Simulation summary

Within DFT-PBEsol, Re substituting for Y (Re(Y)) in AlB2-type YB2 (P6/mmm) (1-in-18 replacement) is found to have a length of lattice vector a of 3.249 Å, a c-axis lattice parameter of 3.784 Å, a mean distance between the dopant and its 12 nearest neighbours of 2.591 Å and a relative change in volume per atom of -2.518 %.